First-principles data

We ran DD-PBE0 on HSE06 geometries on an Al vacancy adjacent to Sc on the Al site (VAl–ScAl) in wurtzite aluminium nitride in P6_3mc (charge 0, spin 3/2, about Cs symmetry, nucleus: Al with 4 N at 1.87 to 1.89 Å, 1.87 Å from the atom with the most spin, mean of 2 alike, the higher in isotropic coupling's size of 2 such) (remark: the isotropic part lacks core polarization) and found that its a_iso(²⁷Al) is -9.01 MHz and its ²⁷Al anisotropic hyperfine constant b (A∥ = a + 2b) is 0.35 MHz. When a Cu interstitial defect adjacent to N on the O site (Cu_i–N_O) in corundum (aluminium oxide) (charge -1, spin 1/2, about C1 symmetry, nucleus: Al with 5 O at 1.79 to 2.08 Å and 1 Cu at 2.12 Å, with the most spin) is calculated with r2SCAN on HSE06 geometries (remark: this charge is never the stable one; the isotropic part lacks core polarization), the a_iso(²⁷Al) is 1002 MHz and the ²⁷Al anisotropic hyperfine constant b (A∥ = a + 2b) is 29.2 MHz.